DFT results

| Formula | Symmetry | System | Method | Remark | Result |
|---|---|---|---|---|---|
| Ta3Ir2 | P4/mmm | - | PET-OMAD-S (machine-learned potential) | - | bulk modulus K 248 GPa |
| Ca₄AgSnN₂ | Amm2, orthorhombic | -1.2% strain applied along the [001] axis | PET-OMAD-S (machine-learned potential) | - | volume 20 A^3/atom |
| Sc6IrCo5 | Cmmm | +1.5% uniaxial strain along [001] | r²SCAN | doubtful | ΔE vs. the undeformed cell 1.890 meV/atom; σ (uniaxial, tension positive) 2.547 GPa |
| TiRhCoIn | I-4m2 | - | r²SCAN | doubtful: it includes the strain energy of another functional's geometry | enthalpy of formation -0.5 eV atom⁻¹ |
| Ba₄SnF₁₀ | I4/m, tetragonal | - | SCAN | doubtful: it includes the strain energy of another functional's geometry | enthalpy of formation -3.8 eV atom⁻¹ |
| CuCo₂Sn₂ | Pmma, orthorhombic | -0.8% isotropic strain within the (100) plane | PBEsol | - | volume 15 A^3/atom |
| Ba₂GeS₃ | C2/c, monoclinic | - | PBEsol | - | minimum optical phonon frequency ω_min at the Γ point (imaginary modes negative) -91.91 cm^-1; strong optical absorption onset E_onset at 10 μm⁻¹ 2.597 eV; reflectivity at 589 nm 27.12 %; refractive index at 589 nm 3.174; optical extinction coefficient at a wavelength of 589 nm 0.002; optical extinction coefficient at a wavelength of 193 nm 1.594 |
| C11H7N | P21 | at 3 GPa | non-SCC DFTB+LJ (tight binding) | - | calculated band gap Eg 3.2 eV |
| MgScAl6 | P4/mmm | - | r²SCAN | - | enthalpy of formation -0.2 eV atom⁻¹ |
| MgSn₃N₄ | Pm-3m, cubic | - | HSE06 | - | calculated band gap Eg 0.0 eV |
| Co₃Ag₂Cu₂ | C2/m, monoclinic | - | PBEsol | - | magnetization M 0.7 μ_B/atom |
| Zn₃Hg₅Se₄Te₄ | P3m1, trigonal | ordered, space group Cm, 50% unlike pairs | PBEsol | - | enthalpy of formation -0.3 eV atom⁻¹ |